Calculated properties

Si hopping along Si¹⁺-Si¹⁺-O at a Si(110)/SiO2 interface, model A (entry 61: Si-Si 2.31 Å, Si-O-Si 150°) at -0.1% strain by PET-MAD (a learned potential) -> defect formation energy E_form, taking the atom in crystalline silicon as the reference 4.43 eV, reaction energy ΔE for the diffusion step -2.24 eV